interphase-boundary diffusion of B along coincidence-matched Rh(111)/N-terminated WC-prototype TaN(0001) (commensurate 16:13 interface supercell, rotated 13.9°, TaN strained 1.5%/1.5%) was studied in r²SCAN (remark: this method missed its lab check; an idealized interface), where its segregation energy from its most stable site in bulk Rh (negative if bound) equals -0.24 eV.
Within GGA-PBEsol, ruthenium at a Σ5 (001) twist grain boundary in face-centered cubic rhodium (segregant areal density 1.38 nm^-2) (remark: the same calculation in r2SCAN missed its lab check) is found to have a segregation energy from its most stable site in bulk Rh (negative if bound) (most stable site) of -0.07 eV.